DFT results

| crystal | space group | case | functional | result |
|---|---|---|---|---|
| As3GaNa6 | P-1 | - | r2SCAN+rVV10 | formation enthalpy -0.58 eV atom⁻¹ |
| Cs2I6InTl | Fm-3m | (110) surface plane | r2SCAN+rVV10 | ΔE_ads(CO) with the XC functional of this run -0.206 eV; internal bond length r of CO(ads) 1.126 Å |